Computed values

Compound; Space group; Functional; Electronic DOS in a window of about ±0.4 eV centered on the Fermi energy [states/eV per atom]
Sc4AuCu2Ga; R-3m; rVV10; 0.816
Sn5Ge5Si2; Pm; GGA-PBEsol; 0.079